Simulation summary

Compound	Symmetry	Case	Theory	Result
Rb2SnTe2	Cmc21	119Sn Mössbauer spectrum	r²SCAN+rVV10	isomer shift against CaSnO3 or SnO2 (Sn) 2.85 mm/s; quadrupole splitting (Sn) 1.33 mm/s; field gradient Vzz (Sn) -15.9 ×10²¹ V/m²; field gradient's asymmetry (Sn) 0.23
HfCrAl intermetallic	Imma	-	DFT (r2SCAN)	electrons per atom (filled shells, Hf 5d) 3.0; band centre from the Fermi level (filled shells, Hf 5d) -1.70 eV; electrons per atom (filled shells, Cr 3d) 5.0; band centre from the Fermi level (filled shells, Cr 3d) -2.03 eV; electrons per atom (filled shells, Al 3p) 2.5; band centre from the Fermi level (filled shells, Al 3p) -2.97 eV